Relaxed structures from a DFT study of an O vacancy near the interface of Al2O3 on In-terminated InP(001)

They can include metastable forms and reference structures, such as a clean host or a free molecule. Learned potentials proposed many of the starting structures, and made any amorphous part.

A periodic cell (Al58H2In56O97P48), relaxed in r2SCAN:
261
Lattice="11.8136 0 0 0 11.8136 0 0.3338 0.4991 31.6408" pbc="T T T"
In 6.447 5.704 0.038
In 0.492 0.15 0.057
O 7.862 10.836 0.095
In 9.005 3.044 0.193
In 2.75 3.306 0.203
In 11.507 6.299 0.15
In 6.051 0.049 0.412
In 8.917 9.232 0.889
In 2.925 9.108 1.006
P 4.506 4.743 1.554
P 7.405 1.769 1.711
P 10.302 4.66 1.705
P 1.539 1.722 1.812
P 1.353 7.414 1.836
P 7.318 7.49 1.772
P 10.635 10.785 1.848
P 4.551 10.651 2.042
In 8.963 0.304 3.208
In 11.83 3.204 3.193
In 5.892 3.276 3.15
In 3.06 6.079 3.215
In 8.85 6.1 3.26
In 0.04 9.116 3.304
In 2.969 0.341 3.383
In 5.977 8.998 3.367
P 4.536 1.784 4.749
P 10.368 1.78 4.747
P 1.547 4.63 4.693
P 7.38 4.646 4.74
P 10.363 7.59 4.717
P 7.502 10.574 4.69
P 4.42 7.59 4.78
P 1.547 10.565 4.786
In 6 0.232 6.175
In 11.842 0.257 6.194
In 3.006 3.197 6.225
In 8.884 3.21 6.23
In 0.075 6.133 6.17
In 5.943 6.134 6.231
In 8.929 9.094 6.207
In 3.002 9.107 6.269
P 1.527 1.711 7.683
P 7.438 1.704 7.702
P 4.472 4.666 7.71
P 10.397 4.681 7.675
P 1.515 7.61 7.697
P 7.431 7.632 7.68
P 4.511 10.594 7.687
P 10.391 10.576 7.684
In 8.926 6.163 9.15
In 3.011 0.242 9.162
In 8.923 0.231 9.173
In 5.961 3.191 9.171
In 11.862 3.191 9.157
In 3.001 6.144 9.172
In 5.964 9.104 9.172
In 11.855 9.097 9.164
P 4.48 1.723 10.644
P 10.406 1.705 10.647
P 1.507 4.687 10.64
P 7.451 4.685 10.625
P 4.498 7.601 10.641
P 1.513 10.583 10.631
P 7.447 10.568 10.649
P 10.398 7.615 10.656
In 5.992 0.267 12.108
In 2.991 3.214 12.093
In 8.94 3.219 12.093
In 5.994 6.148 12.141
In 2.972 9.063 12.063
In 8.914 9.081 12.125
In 11.863 0.226 12.157
In 11.862 6.141 12.16
P 4.473 10.541 13.471
P 1.506 1.78 13.588
P 7.471 1.77 13.568
P 10.402 4.644 13.641
P 4.488 4.658 13.581
P 1.521 7.641 13.626
P 7.501 7.584 13.646
P 10.355 10.553 13.622
In 3.04 0.245 14.902
In 3.009 6.122 15.047
In 5.997 9.17 14.97
In 8.925 0.302 15.073
In 5.95 3.18 15.071
In 11.772 9.029 15.127
In 11.846 3.185 15.181
In 8.957 6.076 15.182
P 4.644 1.469 16.441
P 4.613 7.588 16.441
P 1.422 10.74 16.368
P 7.291 10.766 16.466
P 7.431 4.571 16.645
P 1.573 4.696 16.587
P 10.42 1.638 16.67
P 10.502 7.445 16.747
In 2.976 9.121 17.455
In 8.828 9.118 17.546
In 3.045 2.925 17.648
In 6.318 6.431 17.967
In 0.343 0.409 18.2
In 8.847 2.98 18.172
O 1.496 7.945 18.357
In 6.034 0.341 18.453
In 0.497 6.15 18.466
O 7.286 8.117 18.584
O 1.513 2.017 18.784
O 7.785 1.375 19.126
O 4.427 3.309 19.148
H 9.614 4.066 19.28
O 2.641 10.148 19.311
O 8.605 10.229 19.369
O 4.283 0.667 19.737
O 3.348 5.979 19.677
Al 1.287 8.979 19.752
O 5.6 10.236 19.803
O 0.703 4.583 19.914
Al 7.111 9.29 19.912
Al 4.575 4.813 19.995
O 6.039 5.83 19.968
O 11.381 9.318 19.974
O 11.538 11.759 20.122
Al 1.106 2.901 20.242
Al 10.082 10.648 20.328
Al 3.943 10.835 20.322
O 11.742 6.944 20.628
Al 4.351 2.213 20.73
Al 7.944 1.377 20.938
O 11.385 2.442 20.984
O 6.224 2.126 21.09
O 2.252 8.323 21.103
O 2.579 2.917 21.235
Al 3.073 6.804 21.152
O 9.508 0.428 21.338
Al 0.44 5.488 21.398
O 7.136 8.222 21.367
Al 10.939 8.327 21.494
O 4.746 3.989 21.575
Al 6.181 6.701 21.56
O 9.548 9.564 21.637
O 8.504 3.021 21.662
Al 11.337 0.788 21.816
O 3.152 10.636 21.995
Al 10.227 3.239 22.1
Al 6.66 3.625 22.08
O 2.101 5.644 22.15
O 7.27 11.901 22.107
O 4.52 6.905 22.159
O 4.245 1.146 22.322
O 10.909 4.858 22.366
O 6.951 5.378 22.483
O 1.205 0.882 22.552
Al 3.049 4.054 22.605
O 9.838 7.375 22.609
Al 2.125 9.25 22.632
Al 8.434 8.549 22.668
O 0.309 9.062 22.664
Al 5.921 1.024 22.779
Al 8.903 11.467 23.003
Al 2.826 12.128 22.994
O 10.792 11.46 23.258
O 10.923 2.269 23.421
O 6.462 2.635 23.536
Al 10.154 5.951 23.621
O 1.558 3.709 23.748
O 2.827 8.096 23.804
O 4.12 4.741 23.865
O 8.463 9.938 23.869
Al 1 2.024 23.953
Al 3.725 6.54 23.973
O 7.512 7.639 23.97
Al 11.723 10.197 23.988
O 8.744 1.083 24.143
Al 7.619 5.885 24.08
O 1.732 10.326 24.254
O 2.755 1.255 24.525
O 11.639 6.32 24.579
O 6.089 12.199 24.553
Al 7.241 1.707 24.785
Al 1.103 5.067 24.862
O 5.124 6.758 25
Al 10.227 1.579 25.057
O 6.924 4.805 25.312
Al 8.069 8.894 25.282
Al 2.34 8.968 25.274
O 12.009 1.426 25.406
Al 5.088 4.768 25.367
O 2.533 5.911 25.39
O 10.924 9.507 25.4
O 6.274 9.512 25.583
O 9.334 7.517 25.746
Al 11.301 7.716 25.852
Al 3.687 1.464 26.032
O 10.108 3.3 25.959
Al 8.429 4.02 26.042
Al 6.013 11.205 26.03
O 4.634 3.046 26.081
Al 5.321 8.119 26.103
O 7.694 2.432 26.275
O 0.968 4.247 26.442
O 1.177 8.283 26.383
O 3.658 8.766 26.408
O 9.671 0.429 26.471
O 4.521 11.841 26.704
O 8.528 9.675 26.882
Al 10.207 10.477 26.866
Al 0.726 0.955 26.98
Al 2.584 5.069 27.118
O 4.489 5.34 27.054
Al 11.352 3.56 27.232
O 11.032 6.511 27.191
O 12.031 11.15 27.211
O 2.36 1.458 27.269
Al 9.268 6.618 27.256
O 6.515 7.443 27.293
O 6.888 12.013 27.399
O 8.616 5.01 27.501
Al 8.365 1.223 27.592
Al 2.545 8.068 27.768
Al 4.794 3.641 27.852
O 11.488 1.965 28.026
O 1.886 6.396 28.102
O 3.044 3.779 28.339
Al 5.513 6.313 28.32
Al 7.612 8.834 28.259
O 10.765 9.416 28.406
Al 12.044 6.11 28.544
Al 5.34 12.147 28.507
O 4.855 2.06 28.575
O 4.107 7.538 28.573
O 8.53 2.642 28.74
O 6.137 4.603 28.665
O 8.804 7.452 28.678
O 6.054 9.676 28.651
O 11.621 4.407 28.811
Al 0.368 10.355 28.754
Al 3.036 1.922 28.906
O 1.953 9.509 28.868
Al 7.848 4.214 28.97
O 9.177 12.092 29.029
O 3.644 11.938 29.308
Al 10.62 1.206 29.407
Al 5.134 8.549 29.595
Al 9.983 8.39 29.674
O 11.444 7.097 29.793
O 8.444 9.525 29.766
O 11.767 11.702 29.882
O 6.073 7.079 29.97
Al 2.983 10.504 29.968
Al 7.993 11.188 29.983
O 6.408 12.037 30.002
O 1.718 2.153 30.124
Al 0.541 3.486 30.164
O 10.89 2.467 30.722
O 8.105 4.804 30.657
O 4.136 9.385 30.725
H 4.277 3.011 30.843
O 1.259 4.738 31.179
O 10.372 8.447 31.422
O 2.095 10.856 31.437

A periodic cell (Al58H2In56O97P48, charge +1, net moment 1 μB), relaxed in r2SCAN:
261
Lattice="11.8136 0 0 0 11.8136 0 0.3338 0.4991 31.6408" pbc="T T T"
In 6.44 5.712 0.012
In 0.526 0.11 0.071
O 7.923 10.831 0.111
In 9.007 3.049 0.204
In 2.761 3.326 0.223
In 11.515 6.293 0.156
In 6.087 0.007 0.433
In 8.951 9.213 0.936
In 2.952 9.049 0.985
P 4.521 4.751 1.552
P 7.414 1.759 1.707
P 10.312 4.653 1.706
P 1.558 1.711 1.803
P 1.362 7.392 1.842
P 7.32 7.479 1.761
P 10.667 10.777 1.862
P 4.553 10.615 2.022
In 5.902 3.269 3.149
In 8.979 0.298 3.212
In 11.84 3.188 3.193
In 3.069 6.065 3.231
In 8.853 6.089 3.259
In 0.067 9.103 3.32
In 2.986 0.322 3.376
In 5.984 8.982 3.373
P 4.546 1.772 4.739
P 10.378 1.773 4.748
P 1.554 4.613 4.693
P 7.387 4.636 4.738
P 10.371 7.58 4.712
P 7.511 10.565 4.682
P 4.428 7.58 4.785
P 1.565 10.559 4.79
In 6.011 0.225 6.173
In 11.854 0.249 6.197
In 3.016 3.182 6.225
In 8.892 3.204 6.232
In 0.081 6.123 6.17
In 5.953 6.124 6.235
In 8.937 9.086 6.205
In 3.015 9.1 6.278
P 1.534 1.705 7.685
P 7.445 1.699 7.7
P 4.478 4.657 7.707
P 10.403 4.676 7.676
P 1.52 7.603 7.694
P 7.439 7.627 7.678
P 4.522 10.591 7.688
P 10.397 10.571 7.68
In 3.018 0.237 9.163
In 8.929 0.227 9.171
In 5.966 3.185 9.17
In 11.869 3.187 9.158
In 3.007 6.138 9.169
In 8.932 6.16 9.15
In 5.972 9.099 9.172
In 11.86 9.092 9.162
P 4.482 1.722 10.645
P 10.409 1.703 10.647
P 1.512 4.685 10.639
P 7.453 4.684 10.625
P 4.501 7.598 10.64
P 1.516 10.58 10.631
P 7.451 10.567 10.649
P 10.401 7.615 10.655
In 5.993 0.266 12.103
In 2.992 3.212 12.092
In 8.942 3.218 12.089
In 5.996 6.147 12.139
In 2.974 9.062 12.06
In 8.917 9.081 12.122
In 11.867 0.226 12.155
In 11.867 6.142 12.155
P 4.47 10.546 13.471
P 1.504 1.784 13.592
P 7.469 1.772 13.567
P 10.405 4.645 13.636
P 4.487 4.659 13.582
P 1.522 7.644 13.628
P 7.501 7.588 13.647
P 10.355 10.556 13.623
In 3.036 0.248 14.901
In 3.006 6.122 15.044
In 5.993 9.176 14.962
In 8.923 0.306 15.066
In 5.948 3.18 15.065
In 11.773 9.034 15.122
In 11.842 3.191 15.18
In 8.962 6.08 15.168
P 4.608 7.594 16.438
P 1.413 10.751 16.374
P 4.633 1.478 16.45
P 7.284 10.775 16.466
P 7.435 4.574 16.635
P 1.567 4.703 16.595
P 10.402 1.652 16.675
P 10.498 7.45 16.747
In 2.969 9.128 17.447
In 8.824 9.127 17.531
In 3.035 2.933 17.655
In 6.328 6.439 17.934
In 0.33 0.434 18.19
In 8.831 2.995 18.173
In 6.027 0.358 18.442
O 1.49 7.953 18.362
In 0.48 6.163 18.457
O 7.293 8.116 18.591
O 1.49 2.044 18.8
O 7.733 1.43 19.173
O 4.416 3.315 19.169
H 9.57 4.048 19.332
O 2.639 10.163 19.309
O 8.593 10.261 19.355
O 3.333 5.994 19.692
Al 1.283 9.003 19.739
O 4.297 0.685 19.773
O 5.592 10.246 19.796
O 0.668 4.623 19.943
Al 7.106 9.315 19.888
Al 4.559 4.83 19.991
O 6.043 5.822 19.95
O 11.383 9.362 19.971
O 11.499 11.814 20.123
Al 1.078 2.939 20.248
Al 10.066 10.686 20.31
Al 3.941 10.845 20.316
O 11.706 6.974 20.649
Al 4.324 2.236 20.742
Al 7.905 1.447 20.975
O 11.359 2.5 21.019
O 2.229 8.336 21.101
O 6.194 2.198 21.177
O 2.558 2.949 21.231
Al 3.049 6.818 21.164
O 9.475 0.489 21.357
Al 0.396 5.524 21.427
O 7.121 8.257 21.363
Al 6.153 6.741 21.484
Al 10.926 8.368 21.483
O 4.709 4.049 21.6
O 9.539 9.598 21.615
Al 11.315 0.829 21.808
O 8.459 3.098 21.754
O 3.144 10.65 21.992
Al 10.205 3.291 22.144
Al 6.625 3.708 22.158
O 2.078 5.664 22.181
O 4.509 6.922 22.153
O 7.24 11.976 22.153
O 4.198 1.198 22.357
O 10.854 4.925 22.432
O 1.184 0.914 22.553
Al 3.039 4.08 22.591
O 6.841 5.498 22.59
O 9.809 7.427 22.624
Al 8.425 8.609 22.648
Al 2.111 9.263 22.62
O 0.29 9.091 22.663
Al 5.873 1.086 22.806
Al 8.886 11.539 23.01
Al 2.793 12.126 22.995
O 10.775 11.509 23.27
O 10.917 2.318 23.454
O 6.366 2.724 23.637
Al 10.15 6.086 23.684
O 1.59 3.715 23.764
O 2.816 8.111 23.799
O 4.152 4.744 23.909
O 8.48 10.001 23.859
Al 0.987 2.04 23.964
Al 3.718 6.556 24.026
O 7.565 7.736 23.994
Al 11.703 10.228 23.977
O 8.725 1.149 24.155
Al 6.773 6.243 24.237
O 1.719 10.355 24.235
O 6.057 0.423 24.578
O 2.722 1.197 24.558
O 11.679 6.369 24.575
Al 7.22 1.727 24.811
Al 1.118 5.093 24.849
O 5.23 6.967 24.865
Al 10.221 1.613 25.067
Al 2.339 9.012 25.25
Al 5.102 4.306 25.32
O 6.878 4.819 25.293
Al 8.119 8.954 25.27
O 12.001 1.465 25.43
O 2.547 5.951 25.38
O 10.93 9.519 25.399
O 6.327 9.561 25.592
O 9.399 7.456 25.659
Al 11.342 7.737 25.858
O 10.089 3.341 25.961
Al 8.403 4.046 26.049
Al 6.032 11.228 26.048
Al 3.639 1.299 26.066
O 4.659 2.804 26.117
Al 5.339 8.229 26.166
O 7.664 2.47 26.293
O 0.984 4.261 26.422
O 1.201 8.303 26.371
O 3.661 8.811 26.37
O 9.665 0.445 26.465
O 4.516 11.736 26.756
O 4.548 5.202 26.885
O 8.583 9.649 26.874
Al 10.235 10.494 26.876
Al 0.707 0.961 26.997
Al 2.614 5.055 27.095
Al 11.364 3.574 27.225
O 11.066 6.527 27.192
Al 9.3 6.623 27.225
O 6.581 7.391 27.191
O 12.028 11.15 27.209
O 2.354 1.397 27.314
O 6.897 12.032 27.407
O 8.599 5.038 27.49
Al 8.376 1.234 27.608
Al 2.551 8.059 27.718
Al 4.804 3.569 27.872
O 11.476 1.978 28.023
O 1.914 6.386 28.078
Al 5.573 6.25 28.201
Al 7.644 8.824 28.245
O 3.068 3.761 28.304
O 4.169 7.471 28.407
O 10.781 9.421 28.411
O 6.033 9.597 28.542
Al 5.352 12.1 28.544
O 4.863 2.015 28.633
O 6.147 4.558 28.615
Al 12.073 6.111 28.551
O 8.836 7.456 28.646
O 8.547 2.651 28.734
O 11.645 4.411 28.802
O 1.971 9.484 28.832
Al 0.389 10.351 28.756
Al 3.043 1.881 28.944
Al 7.863 4.215 28.972
O 9.201 12.098 29.031
O 3.657 11.898 29.34
Al 10.643 1.214 29.425
Al 5.138 8.474 29.521
Al 10.001 8.385 29.672
O 8.436 9.518 29.743
O 11.473 7.108 29.791
O 6.093 7.021 29.882
O 11.794 11.704 29.875
Al 2.996 10.448 29.96
Al 8.05 11.184 30.01
O 6.43 11.95 30.014
O 1.714 2.145 30.121
Al 0.546 3.486 30.175
O 8.105 4.806 30.647
O 10.891 2.48 30.721
O 4.132 9.281 30.665
H 4.249 3.055 30.803
O 1.271 4.747 31.168
O 10.368 8.439 31.418
O 2.1 10.789 31.42

A periodic cell (Al58H2In56O97P48, charge +1, net moment 1 μB), relaxed in r2SCAN:
261
Lattice="11.8136 0 0 0 11.8136 0 0.3338 0.4991 31.6408" pbc="T T T"
O 7.928 10.744 0.014
In 2.732 3.28 0.225
In 11.512 6.261 0.165
In 9.021 3.041 0.258
In 6.111 11.745 0.373
In 2.941 9.01 0.89
In 8.942 9.165 0.934
P 4.515 4.711 1.526
P 7.401 1.699 1.681
P 10.312 4.646 1.738
P 7.289 7.426 1.714
P 1.512 1.655 1.778
P 1.367 7.376 1.821
P 10.65 10.742 1.841
P 4.541 10.568 1.954
In 5.89 3.223 3.128
In 8.971 0.257 3.209
In 11.839 3.152 3.2
In 3.071 6.042 3.212
In 2.973 0.281 3.332
In 8.822 6.076 3.259
In 5.964 8.945 3.334
In 0.062 9.084 3.307
P 4.523 1.734 4.714
P 10.361 1.745 4.745
P 1.551 4.596 4.682
P 7.365 4.604 4.726
P 10.357 7.565 4.699
P 7.486 10.53 4.664
P 4.419 7.558 4.773
P 1.559 10.539 4.779
In 5.996 0.202 6.163
In 11.848 0.229 6.195
In 3.01 3.16 6.214
In 8.879 3.186 6.229
In 0.069 6.106 6.161
In 5.942 6.102 6.23
In 8.925 9.07 6.2
In 3.007 9.081 6.272
P 1.523 1.694 7.683
P 7.426 1.683 7.694
P 4.464 4.641 7.705
P 10.39 4.663 7.671
P 1.506 7.591 7.69
P 7.426 7.612 7.675
P 4.508 10.577 7.687
P 10.383 10.558 7.678
In 3.009 0.23 9.168
In 8.918 0.222 9.173
In 5.957 3.177 9.175
In 11.86 3.182 9.161
In 2.996 6.13 9.171
In 8.924 6.153 9.155
In 5.964 9.091 9.175
In 11.851 9.085 9.166
P 1.498 4.685 10.647
P 7.442 4.682 10.632
P 4.487 7.598 10.645
P 1.504 10.579 10.638
P 4.469 1.72 10.654
P 10.395 1.703 10.652
P 10.391 7.612 10.663
P 7.438 10.566 10.655
In 5.984 0.27 12.119
In 2.983 3.217 12.105
In 8.934 3.224 12.104
In 5.986 6.152 12.149
In 2.968 9.068 12.076
In 8.909 9.088 12.132
In 11.858 0.232 12.166
In 11.86 6.148 12.173
P 4.459 10.557 13.495
P 1.491 1.795 13.607
P 7.457 1.783 13.586
P 4.473 4.671 13.598
P 1.514 7.655 13.648
P 10.345 10.566 13.636
P 10.392 4.657 13.656
P 7.487 7.601 13.657
In 3.025 0.267 14.927
In 5.987 9.188 14.988
In 8.919 0.322 15.086
In 5.937 3.199 15.087
In 3.002 6.139 15.073
In 11.767 9.055 15.145
In 11.839 3.211 15.205
In 8.949 6.102 15.188
P 1.401 10.776 16.403
P 4.617 1.507 16.479
P 4.609 7.609 16.473
P 7.279 10.795 16.491
P 1.553 4.733 16.626
P 10.393 1.672 16.7
P 7.416 4.608 16.659
P 10.483 7.476 16.768
In 2.964 9.148 17.468
In 8.822 9.157 17.574
In 3.032 2.975 17.692
In 6.331 6.47 17.997
In 0.324 0.467 18.232
In 8.823 3.034 18.185
O 1.48 7.982 18.381
In 6.026 0.387 18.462
In 0.452 6.201 18.496
O 7.298 8.146 18.644
O 1.483 2.082 18.831
O 7.694 1.502 19.207
O 4.425 3.369 19.2
H 9.563 4.086 19.345
O 2.639 10.196 19.327
O 8.589 10.298 19.396
O 3.377 6.066 19.724
O 4.31 0.726 19.805
Al 1.278 9.033 19.759
O 5.594 10.278 19.823
Al 7.107 9.349 19.938
O 0.669 4.676 19.977
Al 4.579 4.883 20.026
O 6.08 5.856 20.029
O 11.376 9.394 19.979
O 11.483 11.858 20.166
Al 1.065 2.99 20.274
Al 10.072 10.714 20.341
Al 3.944 10.879 20.332
O 11.687 7.002 20.66
Al 4.305 2.29 20.763
Al 7.878 1.538 21.002
O 11.329 2.567 21.022
O 2.225 8.363 21.117
O 2.561 3.005 21.239
Al 3.061 6.855 21.213
O 6.173 2.295 21.255
O 9.453 0.553 21.382
O 7.128 8.303 21.425
Al 0.378 5.568 21.477
Al 10.917 8.382 21.502
O 4.702 4.129 21.641
Al 6.152 6.793 21.567
O 9.556 9.626 21.652
Al 11.287 0.909 21.846
O 8.432 3.173 21.803
O 3.152 10.677 22.004
Al 10.189 3.361 22.183
Al 6.615 3.819 22.229
O 2.073 5.696 22.195
O 4.509 6.992 22.218
O 7.203 12.071 22.16
O 4.166 1.252 22.373
O 1.174 0.943 22.542
O 10.839 4.974 22.486
Al 3.049 4.144 22.604
Al 2.106 9.292 22.629
O 6.821 5.599 22.725
O 9.816 7.449 22.677
Al 8.452 8.638 22.688
O 0.288 9.13 22.651
Al 5.836 1.171 22.817
Al 8.842 11.64 22.999
Al 2.772 12.143 22.992
O 10.723 11.55 23.34
O 10.936 2.305 23.423
O 6.28 2.855 23.744
O 1.635 3.719 23.782
Al 10.165 6.143 23.827
O 2.815 8.172 23.835
O 8.36 10.128 23.806
O 4.16 4.809 23.946
Al 1.005 2.052 23.97
Al 11.665 10.232 23.971
O 8.69 1.245 24.141
Al 3.763 6.64 24.131
O 7.597 7.832 24.099
O 1.68 10.423 24.218
Al 6.736 6.372 24.414
O 11.849 6.368 24.488
O 6.029 0.502 24.569
O 2.706 1.209 24.556
Al 7.202 1.792 24.845
Al 1.213 5.097 24.864
Al 10.247 1.574 25.023
O 5.208 7.118 25.018
Al 5.198 4.178 25.216
Al 2.339 9.126 25.247
Al 7.807 9.22 25.185
O 6.902 4.866 25.349
O 12.017 1.434 25.418
O 9.601 6.919 25.443
O 10.906 9.404 25.352
O 2.599 5.996 25.455
O 6.15 9.659 25.608
Al 11.452 7.643 25.778
O 10.167 3.275 25.925
Al 8.507 4.059 25.93
Al 5.917 11.325 26.024
Al 3.569 1.33 26.075
O 4.68 2.746 26.109
O 7.711 2.497 26.331
O 1.226 8.31 26.324
O 1.05 4.268 26.438
O 3.592 9.05 26.427
O 9.645 12.163 26.381
Al 5.261 8.345 26.504
O 8.596 9.482 26.746
Al 10.237 10.399 26.82
O 4.446 11.792 26.786
O 4.631 5.122 26.857
Al 0.672 0.933 27.007
Al 2.7 5.082 27.115
O 6.74 7.304 27.111
Al 11.414 3.557 27.199
Al 9.438 6.489 27.151
O 11.2 6.573 27.212
O 12.009 11.107 27.169
O 2.308 1.43 27.332
O 6.856 12.044 27.361
Al 8.398 1.149 27.536
O 8.769 4.905 27.475
Al 2.514 8.103 27.644
Al 4.863 3.534 27.835
O 11.449 1.965 28.009
Al 5.72 6.125 28.05
O 2.002 6.415 28.133
O 4.305 7.467 28.076
Al 7.686 8.637 28.13
O 3.131 3.769 28.315
O 6.008 9.402 28.291
O 10.736 9.414 28.405
O 6.3 4.444 28.517
Al 5.309 12.125 28.528
Al 0.344 6.1 28.579
O 8.933 7.346 28.553
O 4.878 2.021 28.674
O 8.779 2.508 28.773
O 11.681 4.402 28.785
O 1.907 9.482 28.804
Al 0.321 10.378 28.762
Al 8.008 4.092 28.919
O 9.158 11.95 28.929
Al 3.037 1.917 28.951
O 3.633 11.903 29.328
Al 10.444 1.312 29.369
Al 5.133 8.375 29.404
Al 10.008 8.308 29.634
O 8.339 9.365 29.657
O 6.026 6.895 29.791
O 11.511 7.088 29.803
O 11.687 11.758 29.834
Al 2.972 10.429 29.887
Al 8.023 11.046 29.923
O 6.388 11.792 29.953
O 1.707 2.156 30.123
Al 0.52 3.474 30.178
O 4.109 9.207 30.519
O 8.145 4.721 30.602
O 10.865 2.49 30.732
H 4.238 3.008 30.823
O 1.251 4.736 31.172
O 10.322 8.391 31.387
O 2.071 10.757 31.351
In 0.804 0.589 31.635
In 6.767 6.123 31.576
